Within DFT (PBEsol), intermetallic PdNi₂ (space group No. 164) ((0001) plane strained biaxially by +1.5%, remaining dimensions unchanged) (remark: doubtful) is found to have a MCA energy (positive for easy-axis anisotropy) of 0.109 meV atom⁻¹ and a magnetocrystalline anisotropy energy density (positive for an easy axis) of 1.411 MJ/m³. zinc blende SiGe (uniaxially strained by -3.6% along [001]) was studied in GFN1-xTB (tight binding), where its volume equals 22.9 Å3/atom. Within EAM (force field), intermetallic TaWCo₆ (space group No. 107) is found to have a minimum optical phonon frequency ω_min at the Γ point (imaginary modes negative) of 107.8 cm^-1. Within DFT (PBEsol), Ba4N2BrI (space group R-3m) (remark: doubtful: two programs disagree under PBEsol) is found to have an E_form of -1.29 eV per atom. Within PET-OMat-S (machine-learned potential), HfIr5Al4 (space group P4/mmm) (remark: without LO-TO splitting) is found to have a highest-frequency Γ mode without LO–TO splitting of 424 cm^-1. Br1 Ge1 La1 O2 (space group No. 107) was studied in TASK, where its harmonic mean of the directional hole effective masses equals 1.515 mₑ. intermetallic Pt₃In (space group No. 139) (uniaxially strained by +1.6% along [110]) was studied in DFT-LDA, where its D(E) averaged from about 0.2 eV below to about 0.2 eV above EF equals 0.849 states/eV per atom, its average vF equals 3.355 10⁵ m/s, its strain energy Es equals 1.724 meV atom⁻¹ and its σ (uniaxial, tension positive) equals 1.953 GPa. Within DFT (r2SCAN), LiYbAu₂P₂ (lithium ytterbium gold phosphide) (space group No. 164) is found to have a Voigt–Reuss–Hill shear modulus of 21.77 GPa, a Hill Young's modulus EH of 58.49 GPa, an elastic stiffness constant C11 of 173.1 GPa, an elastic stiffness constant C12 of 104.4 GPa, an elastic stiffness constant C13 of 28.71 GPa and an elastic stiffness constant C33 of 47.65 GPa. Within rev-vdW-DF2, V₃ZrS₈ (vanadium zirconium sulfide) (space group No. 166) is found to have a volume of 18.7 Å3/atom. Within DFT (PBEsol), Ba₂MgUO₆ (barium magnesium uranium oxide) (space group No. 225) (biaxial ε∥ = +3%, (111) plane) is found to have a minimum optical phonon frequency ω_min at the Γ point (imaginary modes negative) of -84.81 cm^-1, a mean electronic dielectric constant ε∞ of 4.381, a mean long-wavelength refractive index of 2.093 and a ne − no of -0.011. C1 N1 Nb2 Ta2 (space group No. 156) was studied in r2SCAN+rVV10, where its D(E) averaged from about 0.2 eV below to about 0.2 eV above EF equals 0.383 states/eV per atom. Fe₅Al₄Ge (iron aluminum germanide) (space group No. 123) was studied in hybrid DFT (HSE06) (remark: doubtful: the cell isn't fully relaxed), where its net magnetization equals 0.69 μB/atom. Within DFT (r2SCAN), B1 Cd1 H5 (space group No. 15) (in the ZnBH₅ lattice) is found to have a harmonic mean of the directional hole effective masses of 0.734 mₑ. Lu2Pt2In (space group P4/mbm) was studied in DFT (PBEsol), where its compression modulus equals 118 GPa. Within DFT (r2SCAN), InAuS (space group R-3m) (remark: doubtful) is found to have a ⟨d⟩ from the Au site to its 2 NNs of 2.321 Å. Ge2Si (space group I4/mmm) (started as MoSi2 type) was studied in PET-MAD-S 1.6 (machine-learned potential), where its volume equals 18.1 Å3/atom. Within r2SCAN+D3(BJ), P3 S2 Se4 Zr6 (space group No. 12) is found to have a D(E) averaged from about 0.4 eV below to about 0.4 eV above EF of 0.313 states/eV per atom. intermetallic AgCu (space group No. 166) (uniaxially strained by +1.5% along [0001]) was studied in MEAM (force field), where its strain energy Es equals 1.457 meV atom⁻¹ and its σ (uniaxial, tension positive) equals 2.129 GPa. SrTa₂O₆ (strontium tantalum oxide) (space group No. 162) (biaxial ε∥ = +1.2%, (101̄0) plane) was studied in MS0 (remark: doubtful), where its harmonic mean of the directional hole effective masses equals 5.052 mₑ. Within DFT (r2SCAN), intermetallic MoAg (space group No. 221) is found to have a D(E) averaged from about 0.2 eV below to about 0.2 eV above EF of 1.270 states/eV per atom, an average vF of 4.253 10⁵ m/s and an energy relative to the Pmma phase of 507.6 meV atom⁻¹. Within DFT (PBEsol), Hg3 S1 Se2 (space group No. 156) (uniaxially strained by -2% along [0001]) is found to have a strain energy Es of 2.141 meV atom⁻¹ and a σ (uniaxial, tension positive) of -1.208 GPa. Within PBEsol+U, MgCdZn₂Te₄ (magnesium cadmium zinc telluride) (space group No. 119) is found to have a D(E) averaged from about 0.2 eV below to about 0.2 eV above EF of 0.465 states/eV per atom. Within DFT (PBEsol), Ge1 Hf2 O8 Si1 (space group No. 82) (biaxial ε∥ = +1.5%, (001) plane) is found to have a volume of 10.1 Å3/atom. Within DFT-LDA, intermetallic PdIn₅ (space group No. 123) (uniaxially strained by -1.5% along [110]) is found to have a D(E) averaged from about 0.2 eV below to about 0.2 eV above EF of 0.369 states/eV per atom, a strain energy Es of 0.757 meV atom⁻¹ and a σ (uniaxial, tension positive) of -0.760 GPa.